Computed values

Formula	Symmetry	Method	Result
orthorhombic Cu₂IrZr₃	Cmmm	DFT (r2SCAN)	interband part of Im ε(ω) at a photon energy of 0.5 eV 64; interband part of Im ε(ω) at a photon energy of 0.75 eV 54; interband part of Im ε(ω) at a photon energy of 1 eV 51; interband part of Im ε(ω) at a photon energy of 1.25 eV 35; interband part of Im ε(ω) at a photon energy of 1.5 eV 30; interband part of Im ε(ω) at a photon energy of 2 eV 16
rhombohedral nickel monotelluride (NiTe)	R3m	DFT (r2SCAN)	optical dielectric constant (real part, 633 nm) -7.4; imaginary dielectric function ε_2(633 nm) 19
orthorhombic Ga₃ThCa	Cmcm	DFT (r2SCAN)	absolute value of the nuclear quadrupole coupling constant of thorium 641 MHz; max. NQR freq. (Th) 178 MHz
TiP2	Pnma	DFT (r2SCAN)	optical dielectric constant (real part, 633 nm) 18; imaginary dielectric function ε_2(633 nm) 20
tetragonal Cu₂Pt₉Rh	P4/mmm	DFT (r2SCAN)	largest local spin moment inside an integration sphere 0.97 Bohr magnetons
tetragonal Ni₂TlS₂	I4/mmm	DFT (r2SCAN)	ρ × λ (worst axis) 91.0 ×10⁻¹⁶ Ω m²
monoclinic cobalt(II) metaphosphate (CoP₂O₆)	C2/c	r²SCAN+U	largest local spin moment inside an integration sphere 2.63 Bohr magnetons
NaPtPuO6	P-31c	DFT (r2SCAN)	saturation magnetization 0.095 T
YbPd	Pm-3m	DFT (r2SCAN)	size of the spin moment per ytterbium atom with spin-orbit interaction included 0.21 Bohr magnetons
Cs3TmF6	P-1	r²SCAN shifted to the HSE06 gap	refractive index n (λ → ∞) 1.48; optical dielectric constant 2.18; refractive index at 589 nm 1.49; optical birefringence (λ → ∞) 0.002; refractive-index anisotropy at 589 nm 0.002; Abbe number 85
La2ZnTi3O10	I-4m2	r²SCAN with spin–orbit coupling	valence-band spin-splitting energy 0.00 meV; conduction-band spin splitting 0.00 meV
VMo2Cr6	C2/m	DFT (r2SCAN)	largest local spin moment inside an integration sphere 2.35 Bohr magnetons